First-principles data

crystal, symmetry, theory, calculated E_g^dir − E_g (optimally tuned hybrid) [eV]
tetragonal silver gallium disulfide, -, "an optimally tuned hybrid (PBE-based, with a spin-orbit correction)", 0.00
MgZn3Se4, I-42m, "an optimally tuned hybrid (PBE-based, with a spin-orbit correction)", 0.00
Li5SbO5, C2/m, "an optimally tuned hybrid (PBE-based, with a spin-orbit correction)", 0.39
chalcopyrite copper thiogallate, "I-42d, #122", "an optimally tuned hybrid (PBE-based, with a spin-orbit correction)", 0.00
AsSe2, C2, "an optimally tuned hybrid (PBE-based, with a spin-orbit correction)", 0.35
Y3BiS6, "P21/m, #11", "an optimally tuned hybrid (PBE-based, with a spin-orbit correction)", 0.05
Zn2SiO4, Pbca, "an optimally tuned hybrid (PBE-based, with a spin-orbit correction)", 0.00
Rb2Ti4O9, C2/m, "an optimally tuned hybrid (PBE-based, with a spin-orbit correction)", 0.08